[r2SCAN] amorphous In-Ga-Zn oxide (In:Ga:Zn = 2:3:1), 10 non-hydroxyl O atoms (those within 4 Å of the defect) at interstitial H (charge +1; as a hydroxyl; nearest metals Ga at 2.6 Å, In at 2.7 Å, In at 2.7 Å, Zn at 3.2 Å and Ga at 3.2 Å) (remark: not checked against measurements; a learned potential made the glass; includes a lasting rearrangement of the glass; without the cell's charged background, about 0.2 eV higher per unit of positive charge): mean initial-state O 1s binding-energy shift (relative to the same atoms without the defect) = 0.08 eV